Calculated properties

Pt4Cu3Al [I4/mmm] by r2SCAN meta-GGA -> mean Bader atomic volume of platinum 18.4 Å^3, mean Bader atomic volume of copper 10.1 Å^3, mean Bader atomic volume of aluminum 4.7 Å^3
C14H17BrN2 [P21] by r2SCAN+rVV10 -> mean Bader atomic volume of carbon 10.8 Å^3, mean Bader atomic volume of hydrogen 5.8 Å^3, mean Bader atomic volume of nitrogen 13.3 Å^3, mean Bader atomic volume of bromine 38.7 Å^3
NiRhGe2 [Pmc21] by r2SCAN meta-GGA -> mean Bader atomic volume of nickel 12.1 Å^3, mean Bader atomic volume of rhodium 16.3 Å^3, mean Bader atomic volume of germanium 14.2 Å^3
C19H16FeOS [P1] by r2SCAN+rVV10 -> mean Bader atomic volume of iron 10.2 Å^3, mean Bader atomic volume of hydrogen 6.5 Å^3, mean Bader atomic volume of carbon 10.5 Å^3, mean Bader atomic volume of oxygen 14.0 Å^3, mean Bader atomic volume of sulfur 26.0 Å^3
C13H17N3O (aminopyrine) [P21] by r2SCAN+rVV10 -> mean Bader atomic volume of carbon 9.0 Å^3, mean Bader atomic volume of hydrogen 6.6 Å^3, mean Bader atomic volume of oxygen 13.7 Å^3, mean Bader atomic volume of nitrogen 13.2 Å^3
Sc3PdPt2In3 [P-62m] by r2SCAN meta-GGA -> mean Bader atomic volume of scandium 11.3 Å^3, mean Bader atomic volume of palladium 21.4 Å^3, mean Bader atomic volume of platinum 27.6 Å^3, mean Bader atomic volume of indium 21.0 Å^3
Ba2ScMoO6 [I4/mmm] by r2SCAN+U -> mean Bader atomic volume of barium 21.5 Å^3, mean Bader atomic volume of scandium 8.3 Å^3, mean Bader atomic volume of molybdenum 9.2 Å^3, mean Bader atomic volume of oxygen 12.9 Å^3
La6Zn2C [P21/c] by r2SCAN meta-GGA -> mean Bader atomic volume of lanthanum 30.1 Å^3, mean Bader atomic volume of zinc 34.8 Å^3, mean Bader atomic volume of carbon 17.3 Å^3
YPu2F8 [C2/m] by r2SCAN+U -> mean Bader atomic volume of yttrium 12.3 Å^3, mean Bader atomic volume of plutonium 20.2 Å^3, mean Bader atomic volume of fluorine 15.5 Å^3
Sr4AlSn8 [Pmm2] by r2SCAN meta-GGA -> mean Bader atomic volume of strontium 21.2 Å^3, mean Bader atomic volume of aluminum 16.4 Å^3, mean Bader atomic volume of tin 38.7 Å^3
HfTi4Se8 [R-3m] by r2SCAN meta-GGA -> mean Bader atomic volume of hafnium 13.3 Å^3, mean Bader atomic volume of titanium 10.2 Å^3, mean Bader atomic volume of selenium 28.6 Å^3
ScRuIn3 [Pm-3m] by r2SCAN meta-GGA -> mean Bader atomic volume of scandium 12.2 Å^3, mean Bader atomic volume of ruthenium 21.9 Å^3, mean Bader atomic volume of indium 21.8 Å^3
La2Rh2AsPO2 [P4mm] by r2SCAN meta-GGA -> mean Bader atomic volume of lanthanum 19.4 Å^3, mean Bader atomic volume of rhodium 17.8 Å^3, mean Bader atomic volume of arsenic 21.9 Å^3, mean Bader atomic volume of phosphorus 19.7 Å^3, mean Bader atomic volume of oxygen 13.4 Å^3
Mo3AlB4 [Pmmm] by r2SCAN meta-GGA -> mean Bader atomic volume of molybdenum 14.0 Å^3, mean Bader atomic volume of aluminum 6.5 Å^3, mean Bader atomic volume of boron 8.2 Å^3
V2W2Cr [C2/m] by r2SCAN meta-GGA -> mean Bader atomic volume of vanadium 10.6 Å^3, mean Bader atomic volume of tungsten 18.1 Å^3, mean Bader atomic volume of chromium 12.1 Å^3
Lu2Pt [Pnma] by r2SCAN meta-GGA -> mean Bader atomic volume of lutetium 16.7 Å^3, mean Bader atomic volume of platinum 35.9 Å^3
TmCoGe [Pnma] by r2SCAN meta-GGA -> mean Bader atomic volume of thulium 15.0 Å^3, mean Bader atomic volume of cobalt 15.4 Å^3, mean Bader atomic volume of germanium 20.5 Å^3
ScMg3Zn8 [P3m1] by r2SCAN meta-GGA -> mean Bader atomic volume of scandium 12.5 Å^3, mean Bader atomic volume of magnesium 6.6 Å^3, mean Bader atomic volume of zinc 20.1 Å^3
FrRbBr2 [R-3m] by r2SCAN+rVV10 -> mean Bader atomic volume of francium 45.8 Å^3, mean Bader atomic volume of rubidium 30.1 Å^3, mean Bader atomic volume of bromine 48.6 Å^3
Sc3InO2 [Pmmn] by r2SCAN meta-GGA -> mean Bader atomic volume of scandium 12.7 Å^3, mean Bader atomic volume of indium 43.0 Å^3, mean Bader atomic volume of oxygen 13.4 Å^3
Sb3As2 [R-3m] by r2SCAN+rVV10 -> mean Bader atomic volume of antimony 26.0 Å^3, mean Bader atomic volume of arsenic 23.6 Å^3
Y3Cu4Zn4 [Immm] by r2SCAN meta-GGA -> mean Bader atomic volume of yttrium 16.1 Å^3, mean Bader atomic volume of copper 19.3 Å^3, mean Bader atomic volume of zinc 18.3 Å^3
C22H28Cl6O2Sn2 [P-1] by r2SCAN+rVV10 -> mean Bader atomic volume of tin 15.6 Å^3, mean Bader atomic volume of hydrogen 6.4 Å^3, mean Bader atomic volume of carbon 9.8 Å^3, mean Bader atomic volume of oxygen 11.9 Å^3, mean Bader atomic volume of chlorine 33.2 Å^3
AuI5 [C2/c] by r2SCAN+rVV10 -> mean Bader atomic volume of gold 24.4 Å^3, mean Bader atomic volume of iodine 41.8 Å^3